Simulation summary

AgLiB2S4 [I-4, no. 82], sheared by +1.12% between the [110] and [001] axes
functional: PET-MAD-S 1.6+D3(BJ) (machine-learned potential)
strain energy Es: 0.277 meV atom⁻¹
shear stress τ: 0.522 GPa

SnTaBa2O6 [P4/mmm, no. 123]
functional: DFT-PBEsol
remark: without LO-TO splitting
ω_max(Γ): 654 cm-1

Ag2Au5Fe [I4/mmm, no. 139]
functional: DFT-PBEsol
bulk elastic modulus: 157 GPa

SnY2Te4 [P1, no. 1], Cm site ordering
functional: DFT-r2SCAN
relative energy vs. C2/m ordering: 0.414 meV atom⁻¹